DFT results

When the Ni_6 cluster on α-cristobalite SiO₂(101) (2.4 OSiMe3/nm², 2.4 OH/nm²) (lowest total energy among the structures sampled, no cluster-surface reaction) is calculated with PBEsol (remark: the same calculation in r2SCAN+rVV10 missed its lab check; may include a change of the surface itself; an atom lies within the surface; rests on an intact structure that is metastable against reacting with the surface), the energy per atom relative to the bulk metal is 2.14 eV, the binding energy per atom against free atoms (positive if bound) is 3.32 eV, the energy to split into adsorbed clusters of 4 and 2 atoms is 3.02 eV and the energy to split into adsorbed clusters of 3 and 3 atoms is 2.50 eV.
We ran r²SCAN+rVV10 on a 3-atom Fe cluster on the bare, p(2×2)-reconstructed Si(100) surface with buckled dimers (lowest total energy among the structures sampled, no cluster-surface reaction) (remark: this method missed its lab check; may include a change of the surface itself; an atom lies within the surface; rests on an intact structure that is metastable against reacting with the surface; the flat form isn't level) and found that its energy per atom relative to the bulk metal is 0.95 eV and its binding energy per atom against free atoms (positive if bound) is 3.94 eV.
When a 6-atom Al cluster on TiN(111), with a full layer of F in the places of the next N (lowest form found, unreacted with the surface) is calculated with PBEsol (remark: the same calculation in r2SCAN+rVV10 missed its lab check; rests on an intact structure that is metastable against reacting with the surface; an idealized termination), the energy per atom relative to the bulk metal is 1.59 eV, the binding energy per atom against free atoms (positive if bound) is 2.22 eV, the energy to split into adsorbed clusters of 4 and 2 atoms is 3.62 eV and the energy to split into adsorbed clusters of 3 and 3 atoms is 3.66 eV.